Formula  Space group  Case  Method  Result
NiV2O6  C2/c  (001) surface, 8.0 Å film  PBEsol+DMFT  largest long-lived d-shell local moment in the paramagnetic state 1.866 μ_B; maximum equal-time d-shell moment 1.912 μ_B
Ta₃CrAl₂C₂  P3m1  -  PBEsol+DMFT  largest long-lived d-shell local moment in the paramagnetic state 0.388 μ_B; maximum equal-time d-shell moment 1.994 μ_B
ScHfRhZn  P4mm  (110) surface, 4.6 Å film  PBEsol+DMFT  largest long-lived d-shell local moment in the paramagnetic state 0.016 μ_B; maximum equal-time d-shell moment 1.213 μ_B; ratio of the quasiparticle effective mass to the band mass 1.013
BaMnP  P4/nmm  (100) surface, 3.8 Å film  PBEsol+DMFT  largest long-lived d-shell local moment in the paramagnetic state 2.734 μ_B; maximum equal-time d-shell moment 3.063 μ_B
TiGaAl  I4₁/amd  (001) surface, 6.0 Å slab  PBEsol+DMFT  largest long-lived d-shell local moment in the paramagnetic state 0.188 μ_B; maximum equal-time d-shell moment 1.670 μ_B; ratio of the quasiparticle effective mass to the band mass 1.204
YCu₂O₄  I4₁/a  zirconium atom occupying an yttrium lattice site, 1 in every 4 substituted  PBEsol+DMFT  largest long-lived d-shell local moment in the paramagnetic state 0.487 μ_B; maximum equal-time d-shell moment 0.886 μ_B
MnPdTe  R3m  cadmium atom occupying a manganese lattice site, 1 in every 8 substituted  PBEsol+DMFT  largest long-lived d-shell local moment in the paramagnetic state 4.197 μ_B; maximum equal-time d-shell moment 4.252 μ_B
ZrNb₂VN₄  Pmm2  -  PBEsol+DMFT  largest long-lived d-shell local moment in the paramagnetic state 0.242 μ_B; maximum equal-time d-shell moment 1.720 μ_B
Mg₆IrBi₂  P31m  cobalt atom occupying an iridium lattice site, 1 in every 6 substituted  PBEsol+DMFT  largest long-lived d-shell local moment in the paramagnetic state 0.603 μ_B; maximum equal-time d-shell moment 1.307 μ_B
CaFe₂Al₃  Cmcm  neutral aluminum vacancy (7-fold site), calculated in a cell of 24 atoms  PBEsol+DMFT  largest long-lived d-shell local moment in the paramagnetic state 1.663 μ_B; maximum equal-time d-shell moment 2.239 μ_B
Mo₃MnGa₂C₂  P3m1  neutral molybdenum vacancy (site 1 of 3), calculated in a cell of 32 atoms  PBEsol+DMFT  largest long-lived d-shell local moment in the paramagnetic state 1.976 μ_B; maximum equal-time d-shell moment 2.626 μ_B
delta′-dititanium nitride  -  (101) surface, 3.7 Å slab  PBEsol+DMFT  largest long-lived d-shell local moment in the paramagnetic state 0.459 μ_B; maximum equal-time d-shell moment 1.621 μ_B; ratio of the quasiparticle effective mass to the band mass 1.490
ZrNi₈  I4/mmm  -  PBEsol+DMFT  largest long-lived d-shell local moment in the paramagnetic state 0.206 μ_B; maximum equal-time d-shell moment 1.028 μ_B; ratio of the quasiparticle effective mass to the band mass 1.876
MnRh₄AuGa₂  P4/mmm  neutral gold vacancy, calculated in a cell of 32 atoms  PBEsol+DMFT  largest long-lived d-shell local moment in the paramagnetic state 3.358 μ_B; maximum equal-time d-shell moment 3.578 μ_B
Rh₄Ni₃Sn  I4/mmm  -  PBEsol+DMFT  largest long-lived d-shell local moment in the paramagnetic state 0.252 μ_B; maximum equal-time d-shell moment 1.229 μ_B; ratio of the quasiparticle effective mass to the band mass 1.488
wolframite-type iron(II) molybdate  -  (001) surface, 4.9 Å slab  PBEsol+DMFT  largest long-lived d-shell local moment in the paramagnetic state 3.797 μ_B; maximum equal-time d-shell moment 3.830 μ_B